Simulation summary

NaLiBe$_2$N$_2$ (space group Aea2, #41), compare: mixture
functional: RPBE
V$_{RPBE}$: 11.76 Å^3/atom
RPBE formation energy: -0.617 eV/atom

KBiP2S6 (space group P21)
functional: r2SCAN+rVV10
ΔH$_f$: -0.6 eV/atom